DFT results

Task: estimate the Stillinger-Weber (force field) result for ordered Cd<sub>0.5</sub>Hg<sub>0.5</sub>Te [P-4m2, No. 115] (uniaxial [100] strain of +2%, laterally clamped).
Answer: lowest optical phonon at the zone centre (negative if imaginary) 63.24 cm⁻¹

Task: estimate the LAK result for Pd<sub>2</sub>PtNi<sub>5</sub> [P4/mmm, No. 123].
Answer: net moment 0.69 μB/atom